Calculated properties

At the PBE+D3(BJ) level, the lead zinc oxide PbZnO₂ (P4/nmm, no. 129) (remark: without LO-TO splitting) shows a highest optical phonon frequency at Γ of 518 cm-1.